Calculated properties

We ran r2SCAN's bands fitted to HSE06's (with spin-orbit coupling) on tetragonal Ga4 Ge1 Sb2 Te1 (space group I$\bar{4}$2m, #121) (temperature: 600, bands: hse06, carriers: holes, doping: 19) and found that its electronic band gap used (HSE06 hybrid functional, spin-orbit effects included) is 0.74 eV.

When rhombohedral Ti3 W13 (space group R$\bar{3}$m, #166) is calculated with r2SCAN, with independent particles, the 193 nm k value of the film is 3.44, the n (film, λ = 193 nm) is 1.33 and the absorber thickness for OD = 3 at λ = 193 nm is 31 nm.